DFT results

ordered Cd0.5Zn0.5S0.5Se0.5 (P3m1), -1.2% uniaxial strain parallel to [0001] by Stillinger-Weber (force field) -> energy difference ΔE with respect to the unstrained lattice 1.095 meV atom⁻¹, uniaxial stress σ (positive in tension) -1.232 GPa